| Formula | Symmetry | System | Functional | Remark | Result |
|---|---|---|---|---|---|
| K2S | - | K migration by the vacancy mechanism, antifluorite, charge -1 | RPA+ on HSE06's orbitals | not checked against measurements | single-hop diffusion barrier at the shortest hop distance of 3.70 Å 0.30 eV |
| chalcopyrite MgGeP₂ | - | Mg diffusion via vacancies, ion charge: 2, path: the easiest | HSE06 on a learned potential's paths | - | E_mig 0.65 eV |
| Gd₂WO₆ | No. 19 | Gdᵢ diffusion, ion charge: 3, path: the easiest | HSE06 on a learned potential's paths | - | E_mig 0.52 eV |
| CdTe | - | Sbᵢ diffusion, q = +3 | r2SCAN meta-GGA | - | migration barrier in all three dimensions 0.51 eV |
| BN | No. 216 | Alᵢ diffusion, zinc-blende, q = +1 | HSE06 hybrid DFT | At the highest saddle the closed shell isn't the lowest electronic state | migration barrier in all three dimensions 4.18 eV |
| SnO₂ | No. 136 | Fᵢ diffusion, rutile, q = -1 | HSE06 hybrid DFT | - | barrier to migration in the [0 0 1] direction 0.07 eV |
| InGaAs₂ | - | Bᵢ diffusion, ordered zinc-blende, q = +1 | RPA+ on HSE06's orbitals | The program warned of gap_may_close | E_m in the (0 0 1) plane 1.00 eV |
| Al₂O₃ | - | diffusion of Al-site Zn via Al vacancies, corundum, q = -4 | RPA+ on HSE06's orbitals | The guest and the vacancy have formal charges of one sign, so they may repel, and be kept together only by the definition; this method missed its lab check | ΔE_m ([1 2 1̄] direction) 2.51 eV |